Simulation summary

According to r2SCAN+U, Fr2CuCr4O14·2H2O (space group P-1) has a total magnetic moment per atom of 0.04 μB/atom. At the r2SCAN+U level, SrGd2Co2O7 (space group P21) shows a total magnetic moment per atom of 0.00 μB/atom. According to r2SCAN meta-GGA, Ba3SrRhO6 (space group R-3c) has a total magnetic moment per atom of 0.09 μB/atom. According to r2SCAN+U, Pb2Cu(BO3)2 (space group P21/c) has a total magnetic moment per atom of 0.09 μB/atom. According to r2SCAN meta-GGA, Co2Ni2Cu (space group P-3m1) has a total magnetic moment per atom of 0.00 μB/atom. At the r2SCAN meta-GGA level, Y3CoNi3 (space group C2/m) shows a total magnetic moment per atom of 0.00 μB/atom. According to r2SCAN+U, Cs7Co4F15 (space group P21/c) has a total magnetic moment per atom of 0.00 μB/atom. At the r2SCAN meta-GGA level, Y2ScAl (space group P4mm) shows a total magnetic moment per atom of 0.00 μB/atom.